With OFR2, we obtain for MoW3Te8 (Pm) (remark: doubtful: it includes the strain energy of another functional's geometry) a formation energy referenced to the P21/m phases of MoTe2 and WTe2 of -0.154 meV atom⁻¹.